Calculated properties

GaN (P63mc) with Se on 6.25% of the N sites (2.7×10²¹ cm⁻³), periodic array of neutral dopants, at the undoped r2SCAN lattice, site symmetry 3m; DFT-r2SCAN (remark: not checked against measurements); mean nearest-neighbor distance of Se 2.306 Å; shortest nearest-neighbor distance of Se 2.301 Å; longest nearest-neighbor distance of Se 2.320 Å; displacement of Se from the lattice site 0.01 Å; mean nearest-neighbor distance of the replaced atom in the undoped host 1.948 Å